First-principles data

trigonal GeSi5C6 [P3m1] by GGA-PBE -> theoretical Eg^dir 3.087 eV